First-principles data

| Formula | Symmetry | Method | Superconducting T$_{c}$ within the isotropic approximation to Eliashberg theory [K] |
|---|---|---|---|
| N$_{5}$Ta$_{4}$ | I4/m, no. 87 | isotropic Eliashberg theory in r²SCAN | 11.5 |